DFT results

Task: estimate the PET-OMat-S (machine-learned potential) result for rhombohedral ordered GaTe<sub>0.5</sub>Se<sub>0.5</sub> (R-3m).
Answer: E<sub>form</sub> -0.25 eV/atom

Q: What does GGA-PBEsol give for orthorhombic LaCu<sub>4</sub>Ni (Cmmm)?
A: The E<sub>form</sub> is -0.18 eV/atom.
Measurements on LaCu4Ni (P6/mmm) find a formation enthalpy of -93.3 kJ/mol (298 K).